{"formula": "vacancy-ordered double perovskite cesium tellurium chloride", "case": "ε_biax = -2% in the (001) plane", "xc": "GGA-PBEsol", "static dielectric constant ε0": 7}
{"formula": "monoclinic IrV2HfO8", "sg": "C2/m", "xc": "LDA", "density of electronic states g(E) within roughly 0.4 eV on either side of the Fermi level [states/eV per atom]": 0.359, "maximum site-projected spin moment [Bohr magnetons]": 0.002}